Simulation summary

Crystal & Space group & Case & Functional & Average outward displacement of the defect's nearest neighbors [Å] & Largest displacement of a host atom [Å] \\
\hline
YLa3O6 & No. 156 & neutral oxygen vacancy (V_O) (site 5 of 6), supercell size: 30 atoms & DFT-PBE & 0.017 & 0.107 \\
MoW2Si6 & No. 69 & neutral silicon vacancy (V_Si) (next to 3 Mo, 5 Si and 2 W), supercell size: 27 atoms & DFT-r2SCAN & 0.008 & 0.107 \\
ordered In0.5Al0.5N & No. 26 & neutral nitrogen vacancy (V_N) (site 1 of 2), supercell size: 32 atoms & DFT-PBE & 0.019 & 0.251 \\
MoCaBa2O6 & No. 87 & neutral molybdenum vacancy (V_Mo), supercell size: 40 atoms & DFT-PBE & 0.059 & 0.206 \\
Sc7Mg & No. 187 & neutral scandium vacancy (V_Sc) (site 2 of 3), supercell size: 24 atoms & DFT-r2SCAN & 0.014 & 0.103 \\
Ga3PdLa & No. 119 & neutral gallium vacancy (V_Ga) (5-fold site), supercell size: 25 atoms & DFT (LDA) & -0.437 & 0.651 \\
GeSb2S4 & No. 160 & neutral sulfur vacancy (V_S) (site 2 of 4), supercell size: 28 atoms & rev-vdW-DF2 & -0.095 & 0.106 \\
ordered CdSe0.875Te0.125 & No. 1 & neutral cadmium vacancy (V_Cd) (site 3 of 8), supercell size: 32 atoms & DFT-PBE & -0.191 & 0.412 \\